{"formula": "amorphous In-Ga-Zn oxide (In:Ga:Zn = 2:1:1)", "case": "O atom (bonded to 2 In and 1 Ga; 2.16 Å from the defect) at interstitial H (charge +1; as a hydroxyl; nearest metals Zn at 2.6 Å, In at 2.6 Å, In at 2.6 Å, Zn at 3.0 Å and Ga at 3.0 Å)", "xc": "LAK on r²SCAN geometries", "remark": "such values missed their lab check; a learned potential made the glass", "NQCC C_Q for ¹⁷O [MHz]": 3.98}